Calculated properties

r²SCAN run on hexagonal Al3Ti4Zr6Sb3 (No. 189) finished: magnitude of the Al quadrupole coupling constant = 8.06 MHz, highest-frequency Al NQR line = 2.38 MHz, electric field gradient Vzz at Sb = 10.2 ×10²¹ V/m², electric field gradient asymmetry η at the antimony nucleus = 0.06, magnitude of the Sb quadrupole coupling constant = 133 MHz, highest-frequency Sb NQR line = 40.0 MHz
GW (G0W0@r2SCAN) run on orthorhombic AuAgBa4O6 (No. 63) finished: calculated electronic band gap = 3.3 eV
r²SCAN run on Ni3Sb (Pmmn) finished: plasma energy = 4.99 eV, vF,rms = 4.12 ×10⁵ m/s, resistivity–mean free path product (ρλ) = 8.77 ×10⁻¹⁶ Ω m², minimum plasma energy ħω_p = 4.18 eV, ħω_p (max) = 5.79 eV, ρλ along the most favorable axis = 6.76 ×10⁻¹⁶ Ω m²
r²SCAN run on trigonal Pt2RhYGe2 (No. 164) finished: volume-normalised absorption cross-section of a small spherical particle in water over 400–700 nm = 20 μm²/μm³, volume-normalised absorption cross-section of a small spherical particle in water over 700–1350 nm = 4.8 μm²/μm³
r²SCAN run on Li3Ni4Ge4 (I-43m) finished: Ni 3d PDOS per atom integrated over occupied states = 8.9, centre of gravity of the occupied Ni 3d states with respect to the Fermi energy = -2.48 eV, Ge 4s PDOS per atom integrated over occupied states = 1.6, centre of gravity of the occupied Ge 4s states with respect to the Fermi energy = -8.99 eV, Ge 4p PDOS per atom integrated over occupied states = 3.1, centre of gravity of the occupied Ge 4p states with respect to the Fermi energy = -3.27 eV
r2SCAN+rVV10 run on CaGe3Se4 (Pm) finished: hydrostatic bulk modulus = 37.1 GPa
r²SCAN run on hexagonal RuSrO3 (No. 194) finished: shortest Ru–O distance = 1.96 Å, shortest Sr–O distance = 2.79 Å
r2SCAN+rVV10 run on RhAuBi6 (C2/m) finished: shortest Rh–Bi distance = 2.71 Å, shortest Au–Bi distance = 2.83 Å